Simulation summary

formula; symmetry; case; method; surface energy [J/m²]
Ni2 Sc1 Y1 Zn1 (100) surface; Imm2; thickness t = 10.3 Å; MACE-MPA-0 (machine-learned potential); 1.4
Si3 Ta1 Ti2 (100) surface; P2/m; thickness t = 11.2 Å; PET-OMAD-S (machine-learned potential); 1.9